regular silicon-silicon bond near the interface of SiO2 with (001) silicon (structural model 3), 1.6 Å into the Si from interface 1, total charge 0, reaction: Si-Si + H2S → Si-SH + H-Si
functional: r2SCAN+rVV10
remark: one path at one site in one model; an end point may not be fully relaxed; more than one step, with one saddle converged; the products have a lower arrangement; not checked against measurements
backward barrier: 0.98 eV

HfSiO4 in I41/amd, No. 141, nitrogen–nitrogen complex (N_O–N_O), charge +1, spin 1/2, about C1 symmetry, nucleus: O with 1 Si at 1.62 Å and 2 Hf at 2.07 to 2.40 Å, 2.62 Å from the atom with the most spin
functional: HSE06
remark: a lower, rearranged state exists
¹⁷O isotropic hyperfine coupling constant: 1.16 MHz
anisotropic part b of the ¹⁷O hyperfine interaction (A∥ = a_iso + 2b): -5.06 MHz
¹⁷O CQ: -3.10 MHz
quadrupole asymmetry parameter: 0.88
integrated spin magnetization in the atom's Voronoi volume: 0.028 electrons
site-projected net spin of p character (PAW sphere): 0.022 electrons

polar Pca2₁ Hf0.5Zr0.5O2 with cation-site fractions of 3.12% Ga and 3.12% P, zero pressure, single Hf15Zr15GaPO64 SQS realization, uniform (no nucleation or domain walls) switching via Pbcm with through-plane O displacement past the cations
functional: r²SCAN
remark: not checked against measurements
ferroelectric switching barrier: 164.0 meV per formula unit
energy of the switched state referenced to the as-built state, dopants staying on the same sites: 1.9 meV per formula unit
spontaneous polarisation along c, taken as half the switched charge: 78.8 μC cm⁻²

a single Sn adatom on bare GaN(10-10)
functional: transition-state theory on PBEsol with r2SCAN+rVV10's prefactor
remark: the same calculation in r2SCAN+rVV10 missed its lab check on barriers
rate constant k_hop(25 °C) per path, second easiest direction: 2.7e-12 s⁻¹
rate constant k_hop(100 °C) per path, second easiest direction: 1.8e-07 s⁻¹
rate constant k_hop(250 °C) per path, second easiest direction: 0.058 s⁻¹
rate constant k_hop(400 °C) per path, second easiest direction: 65 s⁻¹

Mn on the Si site at the Σ11 (113)[1-10] symmetric tilt grain boundary in fluorite NiSi2, Γ = 1/0.72 atoms/nm²
functional: RPBE
remark: not checked against measurements; the cut leaves faces that lie above the crystal's plain ones
change in Griffith work of interfacial separation per solute atom (Rice-Wang, negative if embrittling), solute at the energetically preferred site on either fracture surface: 0.83 eV

C5H5N adsorbed on bare InAs(110), molecular adsorbate, areal density 0.64 nm⁻²
functional: r2SCAN+rVV10
shortest bond from adsorbate N to surface In: 2.32 Å

ordered GeSe0.25S0.75 in P-1, No. 2, phosphorus on the sulfur site, ordered alloy, Wyckoff position 2i, CN = 3 (Ge), d_avg = 2.44 Å, Δμ = 0 relative to the pure elements
functional: r2SCAN+rVV10 with HSE06 band edges
remark: not checked against measurements
ΔHf (EF = E_VBM + Eg/2): 0.89 eV
defect charge state q (EF at midgap): -1 e

ZrC in Fm-3m, No. 225, vacancy-assisted silver migration, on the C sublattice, in a pair with one C vacancy
functional: r²SCAN
remark: not checked against measurements
solute–vacancy binding enthalpy at 0 K (positive when the pair is bound): 0.13 eV

hydroxylated monoclinic HfO2(001) surface (7.6 bridging OH/nm²), N atom (in C12H29N3Ta; bonded to 2 C and Ta, and to Hf of the surface) of the adsorbed product of the step O-H* + Ta(NtBu)(NEt2)3 → O-Ta(NtBu)(NEt2)2* + HNEt2, adsorbed at an areal density of 0.95/nm²
functional: r2SCAN ΔSCF on r2SCAN+rVV10 geometries
remark: its lab check passed, but had no case like this; the product may have lower forms
N 1s core-level binding energy (CLBE, from the surface's pre-adsorption vacuum level, aligned to one measured peak): 402.74 eV

H loss from adsorbed SiH4 to give SiH3* and H* on the Ni/Si termination of NiSi(111) after preadsorption of 6.9 Cl atoms nm⁻², surface cell area 1.16 nm²
functional: rev-vdW-DF2
remark: not checked against measurements; the layer rearranges into a higher form than its reference, and a lower one may exist
ΔE of reaction with adsorbates at infinite separation: -0.14 eV

gaseous WF6(thf)⁺, doublet, in loosely held pieces, cation of: hexafluoro(tetrahydrofuran)tungsten
functional: ωB97X-D3(BJ)
shortest W–F distance: 1.812 Å
distance between the tungsten and oxygen atoms: 4.502 Å

MgZnO2 (Pmc21) with Zr on 12.5% of the Mg sites (2.6×10²¹ cm⁻³), ordered alloy, periodic array of neutral dopants, at the undoped r2SCAN lattice, site symmetry m, no spin-orbit coupling
functional: TASK on r2SCAN geometries
remark: not checked against measurements; the host is distorted throughout the cell; another form is close in energy, and other methods may prefer it
calculated mean energy of the lowest impurity band in the gap above the valence band edge: 0.13 eV
calculated lowest in-gap impurity band, lower edge relative to the valence band maximum: 0.06 eV
calculated maximum energy of the lowest defect band in the gap above the valence band edge: 0.19 eV
filling of the lowest impurity band in the gap: 100 %
PDOS weight on Zr of the lowest in-gap impurity state: 0.0 %
share on Zr's neighbours of the lowest impurity band in the gap: 3 %

reaction Si2Cl6* → 2 SiCl3* on Si-terminated CoSi2(111) precovered with 0.7 iPr-dad per nm², 1.49 nm² cell, iPr-dad: 1,4-diisopropyl-1,4-diazabutadiene
functional: rev-vdW-DF2
remark: this method missed its lab check on clean surfaces' barriers; only an estimate, as no saddle converged
activation barrier relative to the adsorbed reactant: 1.17 eV
transition-state energy relative to the gas-phase reactant: 0.48 eV

chlorinated rutile TiO2(110), with 2.6 terminal Cl and 2.6 bridging Cl per nm², O atom (bonded to H and C, and to Ti of the surface; donating an H bond to Cl) of intact adsorbed MeOH, coverage 0.87 per nm²
functional: PBEsol ΔSCF on r2SCAN+rVV10 geometries
remark: not checked against measurements
O 1s CLS (ref. O bonded to H and C in MeOH gas): 0.07 eV

N2O* dissociation to NO* and N* on Rh(111) with 1.9 preadsorbed methylcyclopentadienyl groups per nm², surface cell area 1.57 nm²
functional: RPBE//rev-vdW-DF2
remark: the clean surface's cell may differ in width
change in transition-state energy from the clean surface, with both energies relative to the gas: 0.13 eV

amorphous In-Ga oxide (In:Ga = 1:5), O atom (bonded to 1 In and 2 Ga; 3.53 Å from the defect) at an O vacancy (charge 0; the missing O was bonded to 1 In and 2 Ga; nearest metals Ga at 1.5 Å, In at 1.8 Å, Ga at 2.3 Å, Ga at 3.2 Å and Ga at 3.4 Å)
functional: r²SCAN
remark: not checked against measurements; a learned potential made the glass; with the core hole its sign may differ
O 1s binding energy shift without final-state effects, relative to the O average in the defect-free film: 0.22 eV
defect-induced initial-state shift in the O 1s binding energy of the same atom: 0.01 eV

InGaZnO4 in a low-density amorphous state at 4.75 g/cm³, In atom (neighbours O at 2.10, 2.12, 2.13, 2.16 and 2.18 Å; nearest metal In at 2.91 Å; 6.88 Å from the defect) at interstitial H (charge 0; as a hydroxyl; nearest metals Ga at 2.4 Å, Zn at 2.6 Å, In at 2.7 Å, Ga at 3.2 Å and Zn at 3.2 Å)
functional: LAK on r2SCAN geometries
remark: not checked against measurements; a learned potential made the glass; it may ionize in a larger cell; the isotropic part lacks core polarization
isotropic hyperfine parameter a for In-115: 88.0 MHz
smallest-magnitude eigenvalue of the In-115 hyperfine matrix: 87.0 MHz
principal value of A(¹¹⁵In) with the second-largest magnitude: 87.0 MHz
¹¹⁵In hyperfine coupling tensor principal component (largest in magnitude): 89.0 MHz

BN, PKA on the B sublattice, hexagonal BN structure, bonded to 3 N, 192-atom cell at 0 K, at r2SCAN+rVV10's lattice, kicked about 3° off [11-20], 33° from pointing at a bonded neighbour, on a line that passes 0.1 Å from the B atom 2.5 Å ahead
functional: r2SCAN molecular dynamics
remark: not checked against measurements
stored defect energy after relaxation (81 eV PKA): 11.16 eV
stored defect energy after relaxation (88.7 eV PKA): 17.05 eV

the reaction CH3CH* → CH2CH* + H* on Al-terminated Ni2Al3(10-11)
functional: harmonic transition-state theory on rev-vdW-DF2
remark: this method missed its lab check on barriers
200 °C forward rate constant, log10(k/s⁻¹): 2.9
300 °C forward rate constant, log10(k/s⁻¹): 4.7
400 °C forward rate constant, log10(k/s⁻¹): 5.9
log10 kb (s⁻¹ per site, unit coverages) at 300 °C: 5.1

gaseous Zn(acac)2, name: bis(acetylacetonato)zinc
functional: binary-encounter-Bethe (BEB) theory on Hartree-Fock orbitals with an ωB97M-V threshold
remark: this method missed its lab check
peak electron-impact total ionization cross section (TICS): 29.2 Å²

SiH2Cl2 adsorbed on the bare (100) facet of Ni, molecular adsorbate, areal density 1.04 nm⁻²
functional: rev-vdW-DF2
remark: the same calculation in r2SCAN+rVV10 missed its lab check; at best metastable, as a reacted form is lower in r2SCAN+rVV10
E_slab+ads − E_slab − E_ads,free: -0.52 eV

bare Si(100), with buckled dimers (p(2×2)), one impact of a neutral 35 eV Ar atom, incident along the normal, aimed at a point 0.1 Å from the middle of the widest gap between the top atoms, on a line that passes 2.00 Å from Si 1.4 Å below the top and 0.10 Å from Si 2.7 Å below the top, slab at 0 K, depths below the host's highest atom, negative above it
functional: r2SCAN molecular dynamics
remark: one trajectory, not a mean
potential energy change at 693.2 fs: 10.21 eV

ZrO2 in space group Pca2₁ (No. 29), biaxial strain -1% in the (101) film plane, domain-wall-free switching along the path that swaps polar and spacer layers
functional: r2SCAN+rVV10
average anion displacement relative to the cations: 0.594 Å
average effective charge carried by an anion during switching: -1.98 e

H2O2/NH3 oxidation of the Ge-H bond in the germanium cluster model GeH2(GeH3)-H, in water, microsolvated by 3 additional waters, 1 M etchant with its components preassociated, oxidation in a single step
functional: ωB97M-V/SMD//B3LYP-D4
remark: this method missed its lab check; B3LYP-D4 and ωB97M-V disagree, so the saddle may be misplaced; probably too high, as this functional overestimates saddles with a long O-O bond; ωB97M-V's barriers for Ge and SiGe are far above those from measured etch rates
electronic part (gas phase) of the Gibbs activation barrier at 25 °C: 155.1 kJ mol⁻¹
implicit solvation term in ΔG‡ (25 °C): -42.8 kJ mol⁻¹
zero-point vibrational energy (ZPVE) contribution to the Gibbs energy of activation at 25 °C: -3.7 kJ mol⁻¹
thermal enthalpy contribution to the Gibbs free energy of activation at 25 °C: 0.7 kJ mol⁻¹
−TΔ‡S (25 °C): 50.8 kJ mol⁻¹

amorphous SiO2 with 4.1×10¹⁴ OH/cm², reaction O-H* + O-Sb(NMe2)2* → (O)2Sb(NMe2)* + HNMe2 (later ligand exchange; following O-H* + Sb(NMe2)3 → O-Sb(NMe2)2* + HNMe2; the grafted Sb is bonded to one O of the surface), 1.45 nm² surface cell
functional: r2SCAN+rVV10
remark: not checked against measurements; one patch of a glass that a learned potential made
reaction energy to separated products at the most favorable site found: 0.43 eV

the reaction Ti(CH3)2Cp2* → Ti(cyclo[CCHCHCHCH])(CH3)2(Cp)* + H* on Si/Ti-terminated C54-TiSi2(131) (axes a < b < c)
functional: harmonic transition-state theory on r2SCAN+rVV10//rev-vdW-DF2
remark: the same calculation in rev-vdW-DF2 missed its lab check on barriers; an adsorbate's ring lies on the surface, and has nearly left its metal
log10 kb (s⁻¹ per site, unit coverages) at 300 °C: 6.1

SiO2/Si0.5Ge0.5(001) strained to Si, Si dangling bond (backed by two Si and one Ge, a centre of the Pb family) near the interface, 0.9 Å into the Si0.5Ge0.5 from interface 1, total charge 0, reaction: Si• + HF → Si-F + H
functional: LC-ωPBE
remark: one path at one site in one model; an end point may not be fully relaxed; not checked against measurements
reaction energy from isolated reactants to isolated products: 0.15 eV

Ga interstitial in a-Ta3N5, EF at midgap
functional: HSE06 on r2SCAN geometries
remark: not checked against measurements; a learned potential made the glass
energetically favoured charge state: 3 e

Mg at the Σ27 (115)[1-10] symmetric tilt grain boundary in fcc Cu, one solute atom per 1.00 nm²
functional: PBEsol
remark: the same calculation in r2SCAN missed its lab check
solute segregation energy to the lowest-energy site from a substitutional site in bulk Cu (negative if bound): -0.52 eV

amorphous TiSi2O6, reaction Si-O + NH3 → Si-NH2 + H-O of one molecule with one Si-O bond, at one 1.64 Å bond picked for a low transition state, with the attacked Si bonded to 4 O, and the leaving O to 1 Si and 1 Ti at an angle of 140° to the bond
functional: r2SCAN on r2SCAN+rVV10 geometries
remark: the same calculation in r2SCAN+rVV10 missed its lab check on reaction energies; a learned potential made the glass; the search is unsure in glasses with a metal
energy of the product minus that of the free molecule plus the empty glass: -0.47 eV

amorphous indium-gallium oxide (2:1 In:Ga), hydroxyl's O at an O vacancy holding two H (charge +2)
functional: LAK ΔSCF on r2SCAN geometries
remark: a learned potential made the glass; without the cell's charged background, about 0.2 eV higher per unit of positive charge; some sites include a lasting rearrangement of the glass
O 1s core-level shift (CLS) averaged over 8 sites and referenced to the mean O binding energy in the defect-free film: 1.69 eV
Eb(O 1s, lowest of 8 sites) − Eb(O 1s, defect-free film mean): 1.19 eV
highest of 8 site-resolved oxygen 1s binding-energy shifts, with the oxygen mean in the defect-free film taken as zero: 2.42 eV

product complex for the gas-phase protonolysis reaction HfH2I2 + H2 → HfH3I + HI, S = 0
functional: r2SCAN-D4//ωB97X-D3(BJ)
remark: not checked against measurements
relative enthalpy at 298 K (vs. separated reactants): 162.3 kJ mol⁻¹